crystal, symmetry, functional, result
monoclinic Be2CdS2Se2Zn, C2, HSE06, calculated band gap Eg 3.37 eV
orthorhombic RuRh3 intermetallic, Cmmm, PET-MAD-S 1.6 (machine-learned potential), bulk modulus 255 GPa